First-principles data

Sr2Rh2Ge (No. 15) by DFT-r2SCAN → worst-axis ρ_0λ 45.9 ×10⁻¹⁶ Ω m²
CsCu4S3 (P4/mmm) by DFT-r2SCAN → V_zz(Cs) -7.12 ×10²¹ V/m², asymmetry parameter of the electric field gradient at Cs 0.00, absolute value of the nuclear quadrupole coupling constant of cesium 0.590 MHz, highest nuclear quadrupole resonance frequency of cesium 0.127 MHz, V_zz(Cu) -4.43 ×10²¹ V/m², asymmetry parameter of the electric field gradient at Cu 0.39
Ba4ZnTiTa2O12 (No. 141) by DFT-r2SCAN → electron effective mass m* 1.90 m₀
alpha-Li2ZnGeS4 by DFT-r2SCAN → absolute value of the nuclear quadrupole coupling constant of germanium 3.01 MHz, highest nuclear quadrupole resonance frequency of germanium 0.465 MHz
Mg2B (No. 160) by DFT-r2SCAN → ε_2 at 3 eV excluding the intraband (Drude) term 4.0, ε_2 at 5 eV excluding the intraband (Drude) term 1.1
Ca8Bi5Te (No. 82) by r2SCAN+rVV10 → shear modulus G 20.9 GPa, modulus of elasticity in tension 53.3 GPa, Poisson's ratio (μ) 0.27, crystal density 5.66 g/cm^3, bulk modulus B 39.4 GPa, universal elastic anisotropy index 0.35
Co2MnNb4Se12 (No. 12) by r2SCAN+rVV10 → magnetization M 0.01 μB/atom
Ti3SnO7 (No. 11) by r2SCAN shifted to the HSE06 gap → static refractive index n(0) 2.40, ε_inf 5.76, refractive index at a wavelength of 589 nm 2.53, long-wavelength Δn 0.084, birefringence at 589 nm 0.117, direct absorption onset at α = 1 μm⁻¹ 2.76 eV
Ti4VN4 (No. 87) by DFT-r2SCAN → ε_2 at 3 eV excluding the intraband (Drude) term 9.4, ε_2 at 5 eV excluding the intraband (Drude) term 6.4
Li2InSn (No. 59) by DFT-r2SCAN → ε_2 at 0.5 eV excluding the intraband (Drude) term 45, ε_2 at 0.75 eV excluding the intraband (Drude) term 55, ε_2 at 1 eV excluding the intraband (Drude) term 42, ε_2 at 1.25 eV excluding the intraband (Drude) term 41, ε_2 at 1.5 eV excluding the intraband (Drude) term 29, ε_2 at 2 eV excluding the intraband (Drude) term 20
ordered Mg0.5Cd0.5PuO4 (No. 65) by r2SCAN+U → magnetization M 0.00 μB/atom
C17H13N3O2S (No. 2) by r2SCAN+rVV10 → average Bader charge of C 0.27 e, average Bader charge of H 0.13 e, average Bader charge of O -1.24 e, average Bader charge of N -1.29 e, average Bader charge of S 0.11 e
LiUF5 (I41/a) by r2SCAN+U → number of electrons in occupied 6d states per U atom 1.1, mean energy of the filled uranium 6d states measured from the valence band edge -5.70 eV, number of electrons in occupied 5f states per U atom 2.5, mean energy of the filled uranium 5f states measured from the valence band edge -1.10 eV, number of electrons in occupied 2p states per F atom 5.5, mean energy of the filled fluorine 2p states measured from the valence band edge -4.54 eV
Tl2HgCl2F2 (No. 139) by r2SCAN+rVV10 → mean atomic volume 23.5 Å^3/atom
Li4Ta3NbO12 (R3) by DFT-r2SCAN → average Bader charge of Li 0.91 e, average Bader charge of Ta 3.03 e, average Bader charge of Nb 2.90 e, average Bader charge of O -1.30 e
Fe4Ni15As (No. 123) by DFT-r2SCAN → V_zz(As) 4.08 ×10²¹ V/m², asymmetry parameter of the electric field gradient at As 0.00, absolute value of the nuclear quadrupole coupling constant of arsenic 30.7 MHz, highest nuclear quadrupole resonance frequency of arsenic 15.4 MHz
C7H6CuN4 (Cmcm) by r2SCAN+rVV10 shifted to the HSE06 gap → direct absorption onset at α = 1 μm⁻¹ 3.78 eV, computed absorption threshold measured from the band-gap energy 0.01 eV, direct absorption onset at α = 10 μm⁻¹ 3.78 eV, coefficient of direct absorption for 589 nm light 0.00 per μm, ideal solar conversion efficiency of a 0.5 micron thick PV cell without phonon-assisted absorption 0.3 %
AgBi2CuSe4 (No. 31) by r2SCAN shifted to the HSE06 gap + SOC → refractive index n along [100] at λ = 589 nm 3.11, real part of the refractive index for E ∥ b at 589 nm 3.40, index of refraction for c-polarized light (589 nm) 3.63
Na2V3O5(PO4)2 (No. 56) by r2SCAN+U → average Bader volume per Na atom 8.8 Å³, average Bader volume per V atom 7.1 Å³, average Bader volume per P atom 2.7 Å³, average Bader volume per O atom 16.0 Å³
Y4CuAg2Al (No. 166) by DFT-r2SCAN → number of electrons in occupied 4d states per Y atom 2.1, band center ε_4d − E_F of occupied Y states -1.94 eV, number of electrons in occupied 3d states per Cu atom 9.7, band center ε_3d − E_F of occupied Cu states -3.11 eV, number of electrons in occupied 4d states per Ag atom 9.7, band center ε_4d − E_F of occupied Ag states -5.30 eV
Cs3Rb3CaCl8 (R-3m) by r2SCAN+rVV10 → hull distance 40 meV/atom, atomization energy per atom 3.56 eV atom⁻¹, crystal density 2.77 g/cm^3
Ca2Ir4PtB4 (Fmmm) by DFT-r2SCAN → average interband contribution to Im(ε) in the 800–2500 nm range 20
ZrTaGa (No. 69) by DFT-r2SCAN → ratio of absorption cross-section to particle volume for a small sphere suspended in water at wavelengths of 400 to 700 nm 14 μm²/μm³, ratio of absorption cross-section to particle volume for a small sphere suspended in water at wavelengths of 700 to 1350 nm 4.6 μm²/μm³
Sr2InRuO6 (No. 14) by DFT-r2SCAN → bulk modulus divided by modulus of rigidity 2.26, longitudinal sound velocity v_L 6.40 km/s, transverse wave speed c_T 3.38 km/s, v_m 3.77 km/s, Debye temperature 478 K, minimum lattice thermal conductivity 1.3 W/(m·K)
Na2Mg(SO3)2·2H2O (P-1) by r2SCAN+rVV10 → hole density-of-states effective mass 23 m₀, effective density of states at the valence band edge at 300 K 2.8e+21 cm^-3, valence-band separation E_v1 − E_v2 0.13 eV
Ba3Sn2Sb4 (No. 15) by r2SCAN+rVV10 → computed SOC-corrected minimum direct gap 0.42 eV
Ba3Ge4As6 (No. 11) by r2SCAN+rVV10 → average Bader charge of Ba 1.37 e, average Bader charge of Ge 0.35 e, average Bader charge of As -0.92 e
Ca2Au3 (No. 71) by DFT-r2SCAN → mean atomic volume 23.1 Å^3/atom
Ca3La2Ir3O14 (No. 12) by DFT-r2SCAN → average Bader volume per Ca atom 11.6 Å³, average Bader volume per La atom 18.0 Å³, average Bader volume per Ir atom 11.4 Å³, average Bader volume per O atom 13.3 Å³
CdMn5Br12 (No. 12) by r2SCAN+U+rVV10 shifted to the HSE06 gap → static refractive index n(0) 1.96, ε_inf 3.83, refractive index at a wavelength of 589 nm 2.00, long-wavelength Δn 0.043, birefringence at 589 nm 0.048, V_d 29
CaSc5Au6 (No. 71) by DFT-r2SCAN → E_form -0.84 eV atom⁻¹
SrFeOS (P21/m) by DFT-r2SCAN → splitting between the top valence band and the next same-spin band 0.00 eV